{"formula": "InGa5Sb6", "sg": "P3m1, No. 156", "case": "neutral vacancy on the gallium sublattice (V(Ga)) (site 5 of 5), 36-atom supercell, referenced to the pure elements", "xc": "HSE06 hybrid DFT", "remark": "doubtful: it includes the strain energy of another functional's geometry", "formation energy E_f [eV]": 2.92}
{"formula": "VMo6", "sg": "R-3m, No. 166", "case": "neutral vacancy on the molybdenum sublattice (v(Mo)) (next to 5 Mo and 3 V), 28-atom supercell, Mo-rich conditions", "xc": "r2SCAN meta-GGA", "remark": "doubtful", "formation energy E_f [eV]": 3.82}